DFT results

the O-site N dopant in amorphous InGaZnO (In/Ga/Zn = 2/3/1) (O site originally coordinated by two Ga (1.88, 2.02 Å), Zn (2.12 Å) and In (2.22 Å), E_F at the CBM, referenced to ½N2 and ½O2) was studied in HISS (remark: a learned potential made the glass; not checked against measurements, and a related check on crystals missed; one site in one model), where its defect formation energy, q = +1 equals 6.87 eV and its defect formation energy, q = -1 equals 3.35 eV.
Within RPBE//rev-vdW-DF2, TaCl2 adsorbed on N-terminated ε-TaN(10-11) (remark: the same calculation in rev-vdW-DF2 missed its lab check) is found to have a formation energy relative to Ta(s), HCl(g) and H2(g) of -2.87 eV.
Within optB88-vdW//rev-vdW-DF2, the SiHF/Mo(110) adsorption system (remark: the same calculation in rev-vdW-DF2 missed its lab check) is found to have a formation energy relative to HF(g), SiH4(g) and H2(g) of -2.85 eV.
the surface vacancy on fcc Rh(100) (bigger slab supercell, 175 atomic sites, without reconstruction) was studied in GGA-PBEsol (remark: not checked against measurements), where its formation energy with respect to the bulk equals 0.83 eV.
the cyclic fragment cyclo[CH(Si)CHCHCHCH] on Ru/Si-terminated RuSi(110) with CsCl-type structure was studied in RPBE//rev-vdW-DF2 (remark: the same calculation in rev-vdW-DF2 missed its lab check; some starts fell apart, so it may be short-lived), where its formation energy relative to SiH4(g), CH4(g) and H2(g) equals 6.83 eV.
Al(N(CH3)2)Cp adsorbed on Al-terminated γ-TiAl(110) was studied in optB88-vdW//rev-vdW-DF2 (remark: the same calculation in rev-vdW-DF2 missed its lab check), where its formation energy w.r.t. Al(s) + CH4(g) + NH3(g) + H2(g) equals 5.13 eV.
the SiHCH3/Cu(111) adsorption system was studied in r2SCAN+rVV10//rev-vdW-DF2 (remark: the same calculation in rev-vdW-DF2 missed its lab check), where its formation energy relative to CH4(g), SiH4(g) and H2(g) equals -0.32 eV.
F_O in amorphous In-Zn oxide (In:Zn = 1:1) (O site whose first shell was Zn (1.97, 1.98, 2.02 Å) and In (2.21 Å), electron chemical potential at the CBM, atomic chemical potentials set by ½F2 and ½O2) was studied in DD-PBE0 (remark: a learned potential made the glass; not checked against measurements; one site in one model), where its defect formation energy, q = +1 equals -1.29 eV.
Within optB88-vdW//rev-vdW-DF2, Ru(cyclo[CH2CHCHCHCHCH])(CO)3 adsorbed on Ru(0001) precovered with 7.5 CO per nm² (1.59 nm² cell) (remark: the same calculation in rev-vdW-DF2 missed its lab check on clean surfaces) is found to have a formation energy w.r.t. Ru(s) + CH4(g) + H2O(g) + H2(g) of 9.30 eV.
CH3CH adsorbed on Al/Ni-terminated NiAl(110) was studied in optB88-vdW//rev-vdW-DF2 (remark: the same calculation in rev-vdW-DF2 missed its lab check), where its E_f (vs. CH4(g), H2(g)) equals 2.16 eV.
Within r²SCAN, interstitial H near the interface of SiO2 on the polar faces of GaN (5.0 Å into the GaN from interface 1, the Ga face, (0001), of GaN against SiO2, bonded to 1 N at charge +1, bonded to 3 Ga at charge -1, Fermi level at the VBM of GaN, against H2 molecules) (remark: one site in one model; not checked against measurements) is found to have a formation energy (q = +1) of -0.22 eV, a formation energy (q = 0) of 2.88 eV and a formation energy (q = -1) of 4.26 eV.
adsorbed atomic H on Ni/Si-terminated, (111)-oriented NiSi predosed with Si to a coverage of 10.4 × 10¹⁴ adatoms/cm² (supercell area of 1.16 nm²) was studied in optB88-vdW//rev-vdW-DF2 (remark: the same calculation in rev-vdW-DF2 missed its lab check on clean surfaces), where its ΔE_form, H2(g) reference equals -0.68 eV and its adsorption energy difference from the bare surface (positive if weaker) equals -0.07 eV.
chlorine substituting for oxygen in amorphous Ga2O3 (O site with Ga nearest neighbors at 1.86, 1.94, 2.05 and 2.08 Å before doping, E_C − E_F = 0, energies referred to ½Cl2 and ½O2) was studied in HSE06 (relaxed in HSE06) (remark: a learned potential made the glass; not checked against measurements; one site in one model; includes a lasting rearrangement of the glass; a lower form of another sort isn't counted), where its defect formation energy, q = +1 equals 3.22 eV.
CHCC adsorbed on Al-terminated Al3Ta(110) was studied in rev-vdW-DF2 (remark: this method missed its lab check), where its E_f (vs. CH4(g), H2(g)) equals 4.04 eV.
fluorine interstitial (F_i) in amorphous In-Ga oxide with In:Ga = 2:1 (mean over sites, Fermi level at the conduction band minimum, against ½F2) was studied in r²SCAN (remark: a learned potential made the glass; not checked against measurements), where its defect formation energy, q = -1 equals -2.82 eV.
the CHCC/Ni(111) adsorption system was studied in rev-vdW-DF2 (remark: this method missed its lab check), where its E_f (vs. CH4(g), H2(g)) equals 4.36 eV.
cyclo[CH(Si)CHCHCHCH] adsorbed on Ni-terminated δ-Ni2Si(100) (axes b < a < c) was studied in RPBE//rev-vdW-DF2 (remark: the same calculation in rev-vdW-DF2 missed its lab check), where its formation energy relative to SiH4(g), CH4(g) and H2(g) equals 5.39 eV.
Within r²SCAN, an Ir self-interstitial in Ir (iridium) [Fm-3m] (near-⟨100⟩ Ir-Ir split interstitial on the Ir site) (remark: not checked against measurements) is found to have a formation energy E_f of 8.71 eV.
one added water molecule (whole or as two hydroxyls) in amorphous In-Zn oxide (In:Zn = 1:3) (mean over sites beside voids, Fermi level at the conduction band minimum, against water vapour) was studied in HSE (remark: a learned potential made the glass; not checked against measurements, and a related check on crystals missed; without dispersion), where its formation energy (charge 0, as two hydroxyls) equals -0.76 eV.
a near-interfacial H_i defect in the SiO2-on-4H-SiC(1-100) structure (0.9 Å into the amorphous SiO2 from interface 1, bonded to 1 O at charge +1, bonded to 1 O at charge -1, Fermi level at the VBM of 4H-SiC, against H2 molecules) was studied in HSE (remark: one site in one model; not checked against measurements), where its formation energy (q = +1) equals -1.29 eV.
Within rev-vdW-DF2, CHOH/t-MoSi2(112) (Si-terminated) (remark: this method missed its lab check; the surface itself rearranges) is found to have a formation energy relative to CH4(g), H2O(g) and H2(g) of 1.35 eV.
V_Ge near the interface of Si0.75Ge0.25 grown pseudomorphically on Si(001) (0.7 Å into the Si0.75Ge0.25 from interface 1, at a site bonded to 4 Si, Fermi level at the VBM of Si0.75Ge0.25, against Ge) was studied in HISS (remark: one site in one model; the defect moves or rebonds away from this site; not checked against measurements), where its formation energy (q = -1) equals 4.88 eV.
Within DD-PBE0, interstitial O in amorphous In-Ga oxide (In:Ga = 3:1) (at a site where it rests at charge 0 as a peroxide ion, with O bonded to In at 2.13 Å, In at 2.32 Å, In at 2.38 Å, and O bonded to In at 2.14 Å, In at 2.15 Å, Fermi level at the conduction band minimum, against ½O2) (remark: a learned potential made the glass; not checked against measurements, and a related check on crystals missed; one site in one model; includes a lasting rearrangement of the glass) is found to have a defect formation energy, q = -2 of -1.18 eV.
Within HSE, fluorine interstitial (F_i) in amorphous In-Ga oxide with In:Ga = 1:2 (fluoride site in the -1 state, F–cation distances 1.95 Å (Ga) and 2.11 Å (In), E_F at the CB edge, ref. ½F2) (remark: a learned potential made the glass; not checked against measurements; one site in one model) is found to have a defect formation energy, q = -1 of -3.63 eV.
Within HSE, interstitial H near the interface of Al2O3 on GaN(0001) (3.5 Å into the GaN from interface 2, the N face, (000-1), of GaN against Al2O3, bonded to 1 N at charge +1, bonded to 3 Ga at charge -1, Fermi level at the VBM of GaN, against H2 molecules) (remark: one site in one model; the H stays a proton, with its electrons on the stack's own atoms; not checked against measurements) is found to have a formation energy (q = 0) of 2.84 eV.
Within HSE, O interstitial in amorphous In-Ga-Zn-O (In:Ga:Zn = 10:1:1) (ε_F at the CBM, chemical potential from ½O2, site with a peroxo group for q = 0, binding Zn (2.00 Å) and In (2.14 Å) through one O, and two In (2.17, 2.41 Å) through the other) (remark: a learned potential made the glass; not checked against measurements, and a related check on crystals missed; one site in one model) is found to have a defect formation energy, q = 0 of 0.73 eV and a defect formation energy, q = -2 of -0.43 eV.
Within HISS, oxygen interstitial (O_i) in amorphous In-Ga oxide with In:Ga = 1:1 (at a site where it rests at charge 0 as a peroxide ion, with O bonded to Ga at 1.93 Å, Ga at 1.94 Å, and O bonded to Ga at 1.98 Å, In at 2.15 Å, Fermi level at the conduction band minimum, against ½O2) (remark: a learned potential made the glass; not checked against measurements, and a related check on crystals missed; a single hole may be bound too weakly; one site in one model; includes a lasting rearrangement of the glass) is found to have a defect formation energy, q = -1 of -0.31 eV.
an N vacancy in the near-interface region of Si3N4 on polar-face GaN (a-Si3N4/GaN(0001) Ga-face, interface 1, 3.7 Å into the a-Si3N4, site bonded to 3 Si, E_F = E_VBM(GaN), N2 molecule reference) was studied in HISS (remark: one site in one model; includes a wider rearrangement of the stack; not checked against measurements), where its formation energy (q = +1) equals -2.31 eV.
molecular O2 trapped interstitially in an amorphous In/Ga/Zn oxide, In:Ga:Zn = 1:2:1 (vs. gas-phase O2, Fermi level set to the CB edge, site by a void, relaxed structure for q = 0: triplet O2, zero metal coordination on each O) was studied in HSE06 (relaxed in HSE06) (remark: a learned potential made the glass; not checked against measurements, and a related check on crystals missed; without dispersion; one site in one model), where its defect formation energy, q = 0 equals 1.03 eV, its defect formation energy, q = -1 equals 0.22 eV and its defect formation energy, q = -2 equals -0.22 eV.
Within r²SCAN, an H2O impurity (one molecule, intact or as two OH) in underdense amorphous InGaZnO4 (5.24 g/cm³) (mean over sites beside voids, Fermi level at the conduction band minimum, against water vapour) (remark: a learned potential made the glass; not checked against measurements, and a related check on crystals missed; without dispersion) is found to have a formation energy (charge 0, as two hydroxyls) of -1.25 eV and a formation energy (charge 0, as a whole molecule) of -1.02 eV.
SiBr2Cl/t-WSi2(112) (Si-terminated) was studied in RPBE//rev-vdW-DF2 (remark: the same calculation in rev-vdW-DF2 missed its lab check), where its E_form using HCl, SiH4, HBr and H2 gases as references equals -2.63 eV.
Within r²SCAN, O interstitial in amorphous In-Ga-Zn-O (In:Ga:Zn = 1:1:4) (at a site where it rests at charge 0 as a peroxide ion, with O bonded to Zn at 2.02 Å, Zn at 2.06 Å, In at 2.62 Å, and O bonded to Zn at 2.03 Å, Zn at 2.05 Å, Zn at 2.10 Å, Fermi level at the conduction band minimum, against ½O2) (remark: a learned potential made the glass; not checked against measurements, and a related check on crystals missed; one site in one model) is found to have a defect formation energy, q = 0 of 0.59 eV and a defect formation energy, q = -2 of -0.54 eV.